First-principles data

Compound & Space group & Method & Density of states within about 0.4 eV of the Fermi energy [states/eV per atom] & Spin polarisation in the vicinity of the Fermi level [%] & Largest on-site spin moment [Bohr magnetons] \\
\hline
Cr$_{2}$InTe$_{4}$ & I4$_{1}$/amd & r2SCAN & 0.328 & 72.74 & 3.582 \\